AsMgPSi in No. 24 | SOGGA (remark: doubtful) | average ε∞: 9.695 | n∞ (orientational average): 3.114
delafossite copper(I) gallium oxide, at a pressure of 7.5 GPa | PBEsol+U | average ε∞: 5.212 | n∞ (orientational average): 2.283 | birefringence (ne − no): -0.171
chalcopyrite silver aluminum diselenide | HLE16 | average ε∞: 4.885 | n∞ (orientational average): 2.210; vs experimental value: refractive index 2.47 (chalcopyrite)
F6InRbSn in No. 1 | GAM | average ε∞: 2.466 | n∞ (orientational average): 1.570
Cu2ZnSiS4 in Pmn21, +0.75% uniaxial strain along [001] | r²SCAN+D3(BJ)-ATM | average ε∞: 6.699 | n∞ (orientational average): 2.588
Zn3CdS4 in P-43m | r²SCAN+D4 | average ε∞: 5.467 | n∞ (orientational average): 2.338 | birefringence (ne − no): 0.000
Li2MgSe3SnTe in No. 8 | DFT (PBEsol) (remark: doubtful) | average ε∞: 6.162 | n∞ (orientational average): 2.482
zinc molybdenum oxide (ZnMoO4) in No. 14, (001) plane strained biaxially by -1% | r2SCAN meta-GGA | average ε∞: 2.323 | n∞ (orientational average): 1.524
GeMgO4Zn in No. 74 | r²SCAN+D3(BJ) | average ε∞: 3.586 | n∞ (orientational average): 1.894
LuTaN2O in Pmc21 | r²SCAN+D3(BJ)-ATM | average ε∞: 7.715 | n∞ (orientational average): 2.777
CsTlAg2Br3Cl in P1 | DFT (PBEsol) | average ε∞: 4.039 | n∞ (orientational average): 2.010
Al2S5SeZn3 in No. 146, under biaxial strain of -1.5% in the (0001) plane, other dimensions fixed | EV93 | average ε∞: 5.090 | n∞ (orientational average): 2.256 | birefringence (ne − no): 0.029
SrCaAuP in F-43m | DFT (PBEsol) (remark: doubtful) | average ε∞: 27.38 | directionally averaged lattice thermal conductivity κL at 300 K: 1.178 W m⁻¹ K⁻¹ | isotropic average of the lattice thermal conductivity tensor at 300 K in the absence of isotopic disorder: 1.182 W m⁻¹ K⁻¹ | n∞ (orientational average): 5.232
B2CaGeO6 in No. 148 | HLE16 | average ε∞: 2.884 | n∞ (orientational average): 1.698 | birefringence (ne − no): -0.140
AsGeMgP in No. 24 | r²SCAN+D3(BJ) | average ε∞: 9.067 | n∞ (orientational average): 3.011
Cu2POF5 in Imm2 | DFT (PBEsol) (remark: doubtful) | average ε∞: 2.608 | n∞ (orientational average): 1.615
Sc4In3N7 in R-3m | DFT (PBEsol) (remark: doubtful) | average ε∞: 10.48 | directionally averaged lattice thermal conductivity κL at 300 K: 9.328 W m⁻¹ K⁻¹ | κph(300 K) perpendicular to the c axis: 10.74 W m⁻¹ K⁻¹ | κL,c(300 K): 6.501 W m⁻¹ K⁻¹ | isotropic average of the lattice thermal conductivity tensor at 300 K in the absence of isotopic disorder: 9.334 W m⁻¹ K⁻¹ | n∞ (orientational average): 3.237
Br2OSr2 in No. 72 | r²SCAN+D3(BJ) | average ε∞: 3.196 | n∞ (orientational average): 1.788
GaInSTe in No. 6 | DFT (PBEsol) (remark: doubtful) | average ε∞: 14.30 | n∞ (orientational average): 3.781
Cd2In6O12Sr2Te in No. 42 | r2SCAN meta-GGA (remark: doubtful) | average ε∞: 3.695 | n∞ (orientational average): 1.922
BiCaSe3 in No. 12 | DFT (PBEsol) | average ε∞: 12.56 | n∞ (orientational average): 3.543
Cs3F6Rh in No. 148 | DFT (PBEsol) | average ε∞: 2.617 | n∞ (orientational average): 1.618 | birefringence (ne − no): 0.007
Cs4F5Rb in No. 12 | r2SCAN meta-GGA | average ε∞: 2.237 | n∞ (orientational average): 1.496
Bi3InO12Sb4 in No. 1 | DFT (PBEsol) | average ε∞: 5.670 | n∞ (orientational average): 2.381
BaCuScSe3 in No. 63 | DFT (PBEsol) (remark: doubtful) | average ε∞: 9.215 | directionally averaged lattice thermal conductivity κL at 300 K: 2.408 W m⁻¹ K⁻¹ | isotropic average of the lattice thermal conductivity tensor at 300 K in the absence of isotopic disorder: 2.432 W m⁻¹ K⁻¹ | n∞ (orientational average): 3.036
I6InSeTl in No. 82 | DFT (PBEsol) (remark: doubtful) | average ε∞: 11.02 | n∞ (orientational average): 3.320
Ag3As2FrRb2 in No. 166, with the lattice vectors of FrRb2Ag3P2 | DFT (PBEsol) (remark: doubtful) | average ε∞: 8.362 | n∞ (orientational average): 2.892
BaSr3AsSbBr2 in Pm | r2SCAN meta-GGA | average ε∞: 5.396 | n∞ (orientational average): 2.323
KVOBr3Cl in P1 | r2SCAN meta-GGA (remark: doubtful) | average ε∞: 4.039 | n∞ (orientational average): 2.010
Cd2MgSe8Zn5 in No. 156 | DFT (PBEsol) (remark: doubtful) | average ε∞: 7.079 | directionally averaged lattice thermal conductivity κL at 300 K: 5.104 W m⁻¹ K⁻¹ | κph(300 K) perpendicular to the c axis: 5.848 W m⁻¹ K⁻¹ | κL,c(300 K): 3.615 W m⁻¹ K⁻¹ | isotropic average of the lattice thermal conductivity tensor at 300 K in the absence of isotopic disorder: 5.277 W m⁻¹ K⁻¹ | n∞ (orientational average): 2.661
FH2MgRb in No. 123 | r²SCAN+D4 | average ε∞: 2.864 | n∞ (orientational average): 1.692 | birefringence (ne − no): -0.077
AgO2Y in No. 194, at a pressure of 12 GPa | r2SCAN meta-GGA | average ε∞: 4.809 | n∞ (orientational average): 2.193